r²SCAN+rVV10 run on bare TiN(100) surface, GaCl3 adsorbed, 1.16 nm² cell (remark: not checked against measurements; the adsorbed molecule has a nearly broken bond) finished: molecular adsorption energy (negative if bound) = -3.41 eV
r²SCAN ΔSCF on r²SCAN+rVV10 geometries run on bare Ir(111), Cl atom (bonded to Ti) of intact adsorbed TiCl4, coverage 0.98 per nm² (remark: not checked against measurements) finished: Cl 2p3/2 core-electron binding energy shift (ΔCEBE) relative to Cl bound to Ti in an isolated TiCl4 molecule once the adsorbate-free substrate's work function is added = -2.71 eV, initial-state contribution to the Cl 2p3/2 core-level shift relative to Cl bonded to Ti in gas-phase TiCl4, with the work function of the adsorbate-free surface added = -0.65 eV, Cl 2p3/2 final-state shift (screening part only) vs. Ti-bonded Cl in TiCl4(g), after adding the adsorbate-free surface work function = -2.06 eV